First-principles data

PtPdSi (Amm2), (010) surface, 3.7 Å film by PBEsol → work function 4.93 eV
TiCoAl (P-62m), (10-10) slab, 13.9 Å thin film by r²SCAN (remark: doubtful: the cells may differ in a second way, such as a distortion that only some of them made, so their differences needn't come from the stated change) → work function 4.54 eV
PdAg3, (100) film, about 12 Å thick ({0001} on the underlying hexagonal axes) by r²SCAN → work function 4.57 eV
Cu₂Ru₃O₈ (C2/m), (100) slab, 9.4 Å thin film by r²SCAN → work function 5.41 eV
Nb3Si2 (P4/mbm), (101) surface, 10.8 Å film by HSE06 → work function 3.76 eV
Al₂BP₂As (I-4m2), (100) slab, 5.5 Å thin film by mBEEF (remark: doubtful) → work function 5.54 eV
Hf₂CSe MAX phase, (11-20) slab, 6.8 Å thin film by rev-vdW-DF2 → work function 4.05 eV
Ta₂CrS₆ (C2/m), 2D sheet, 1-layer-thick film by rVV10 → work function 5.42 eV
WRu₅ (P-62m), (10-10) slab, 8.2 Å thin film by r²SCAN+rVV10 → work function 4.49 eV
CsRh₂As₂ (I4/mmm), (101) slab, 7.7 Å thin film by TM → work function 3.81 eV
IrNiO₄, (010) thin film, film thickness ca. 12 Å, Miller indices {110} referred to the underlying tetragonal lattice by HSE06 (remark: doubtful) → work function 6.97 eV
MnRhCoSi (F-43m), (110) slab, 4.1 Å thin film by PBEsol → work function 4.70 eV